| Compound | Case | Theory | Remark | Peak cross-section of the O K-edge absorption (1st of 3 peaks) [Mb] | Peak cross-section of the O K-edge absorption (2nd of 3 peaks) [Mb] | Peak cross-section of the O K-edge absorption (3rd of 3 peaks) [Mb] |
|---|---|---|---|---|---|---|
| amorphous InZnO_x (In/Zn = 1/3) | O atom (neighbours Zn at 1.98 Å (which has 4 O), In at 2.12 Å (5 O), In at 2.13 Å (5 O), In at 2.31 Å (6 O)), defect-free, quenched sample 2, 1 eV broadening, energy scale calibrated to ZnO's measured peak | r²SCAN with half a core hole | not checked against measurements; a learned potential made the glass | 0.90 | 1.06 | 0.45 |
| a-InGaZnO (In:Ga:Zn = 1:1:4) | O atom (neighbours Ga at 1.82 Å (which has 4 O), Zn at 1.98 Å (4 O), Zn at 2.04 Å (4 O), Zn at 2.13 Å (5 O)), defect-free, quenched sample 3, 1 eV broadening, energy scale calibrated to ZnO's measured peak | r²SCAN with a full core hole | not checked against measurements; a learned potential made the glass | 1.09 | 0.87 | 0.47 |